Calculated properties

According to HSE06+D3, tetragonal At4Cl3FMg4 (#121) has a density of 5.297 g/cm³, a mean distance to the nearest neighbour of 2.604 Å, a lattice constant a of 5.946 Å, a lattice constant c of 18.84 Å and a mean distance from the Mg site to its 4 nearest neighbours of 2.523 Å.
At the r2SCAN meta-GGA level, In2Ga2Se3S (Pm) shows a density of 4.371 g/cm³, a mean distance to the nearest neighbour of 2.452 Å, a lattice constant a of 6.894 Å, a lattice constant b of 3.839 Å, a lattice constant c of 9.687 Å and a β of the conventional cell of 109.0 °.
At the r2SCAN meta-GGA level, tetragonal CuGeP2 (#122) shows a density of 4.427 g/cm³, a mean distance to the nearest neighbour of 2.272 Å, a lattice constant a of 5.324 Å, a lattice constant c of 10.49 Å and a mean distance from the Cu site to its 4 nearest neighbours of 2.249 Å.
At the r2SCAN meta-GGA level, monoclinic S3Sn2Tl2 (#12) shows a density of 6.392 g/cm³, a mean distance to the nearest neighbour of 2.714 Å, a lattice constant a of 13.51 Å, a lattice constant b of 4.105 Å, a lattice constant c of 7.008 Å and a β of the conventional cell of 97.01 °. Experimentally, S3Sn2Tl2 (monoclinic) has a density of 6.55 g/cm³ (X-ray).
At the r2SCAN meta-GGA level, cubic Al2CoRu (#225) shows a density of 7.206 g/cm³, a mean distance to the nearest neighbour of 2.521 Å, a lattice constant a of 5.821 Å and a mean distance from the Co site to its 8 nearest neighbours of 2.521 Å.
At the rVV10 level, trigonal HfS4Se2V2 (#164) shows a density of 5.047 g/cm³, a mean distance to the nearest neighbour of 2.480 Å, a lattice constant a of 3.495 Å, a lattice constant c of 17.62 Å and a mean distance from the Hf site to its 6 nearest neighbours of 2.533 Å.
According to r2SCAN meta-GGA, Ti3Ir2AgGaAl2 (Amm2) has a density of 9.082 g/cm³, a mean distance to the nearest neighbour of 2.637 Å, a lattice constant a of 2.987 Å, a lattice constant b of 12.67 Å, a lattice constant c of 7.338 Å and a mean distance from the Ag site to its 11 nearest neighbours of 2.742 Å.
According to r2SCAN meta-GGA, tetragonal ScZnZr2 (#99) has a density of 5.750 g/cm³, a mean distance to the nearest neighbour of 2.964 Å, a lattice constant a of 3.237 Å, a lattice constant c of 8.071 Å and a mean distance from the Zn site to its 12 nearest neighbours of 3.012 Å.
According to r2SCAN meta-GGA, MoTaNbAl9 (Fmm2) has a density of 5.498 g/cm³, a mean distance to the nearest neighbour of 2.688 Å, a lattice constant a of 5.400 Å, a lattice constant b of 8.457 Å, a lattice constant c of 16.20 Å and a mean distance from the Mo site to its 12 nearest neighbours of 2.795 Å.
At the r2SCAN meta-GGA level, cubic HfTiV4 (#216) shows a density of 7.686 g/cm³, a mean distance to the nearest neighbour of 2.682 Å, a lattice constant a of 7.190 Å and a mean distance from the Ti site to its 16 nearest neighbours of 3.015 Å.
According to r2SCAN meta-GGA, orthorhombic AlAs2B2Sb (#44) has a density of 4.917 g/cm³, a mean distance to the nearest neighbour of 2.186 Å, a lattice constant a of 3.624 Å, a lattice constant b of 11.29 Å, a lattice constant c of 5.287 Å and a mean distance from the Al site to its 4 nearest neighbours of 2.509 Å.
At the r2SCAN meta-GGA level, monoclinic C2Sc2Ti (#15) shows a density of 3.725 g/cm³, a mean distance to the nearest neighbour of 2.163 Å, a lattice constant a of 5.547 Å, a lattice constant b of 9.876 Å, a lattice constant c of 5.537 Å and a β of the conventional cell of 108.0 °.